DFT results

formula; case; functional; remark; result
chlorine-passivated silicon (001) surface with 2×1 periodicity; reaction GeH2(g) + Cl* → GeH2Cl* (insertion in a surface bond) at a surface Si atom, periodic surface cell, 2.36 nm²; HSE06-D3(BJ)//r2SCAN+rVV10; not checked against measurements; "surface reaction barrier from the adsorbed reactant, E_act 0.09 eV; ΔETS with reactants at infinite separation as reference -0.46 eV; backward reaction barrier 1.46 eV; energetic span δE, max(Ej − Ei) with state j after state i 0.09 eV"
OH-terminated amorphous SiO₂ (4.1 OH nm⁻²); etch step (*O)3SiF + H2S(g) → (*O)2SiF(SH) + *OH (H2S breaking the Si-O back bond), fourfold-coordinated Si, initially 1.58 Å from F and 1.60/1.61/1.63 Å from its O neighbors, 1.63 Å bond dissociates, 1.45 nm² simulation cell; rev-vdW-DF2//r2SCAN+rVV10; "r2SCAN+rVV10 missed its lab check on barriers; one patch of a glass that a learned potential made; one site of one small amorphous model; the reference surface relaxed to a lower form; the surface is metastable, as it has a lower form"; "E(TS) − E(adsorbed reactants) 1.79 eV; saddle-point energy relative to the separated-reactant asymptote 1.38 eV; ΔE‡_rev 1.80 eV; overall barrier height (largest energy of any state relative to any preceding state) 1.79 eV"